Simulation summary

| Formula | Theory | Result |
|---|---|---|
| P2_1/m Ta2Se3(10-1) on a F-43m indium antimonide (100) substrate | r2SCAN+rVV10 | minimum distance across the interface d_min 2.90 Å; interface dipole Δ 0.14 eV |
| Pmmn Ag3Sn(100) on a Fd-3m HfMo2(111) substrate | r2SCAN+rVV10 | ideal work of separation 3.55 J/m²; minimum distance across the interface d_min 2.87 Å; contact potential difference V_CPD -0.26 eV |
| Pnma Pt2Ge3(100) on P6222 CrSi2(10-10) | r2SCAN+rVV10 | minimum distance across the interface d_min 2.32 Å |
| Pm-3m SrHg(110) on a R-3m barium hexafluorosilicate (11-20) substrate | r2SCAN+rVV10 | minimum distance across the interface d_min 2.60 Å; interface dipole Δ 0.35 eV |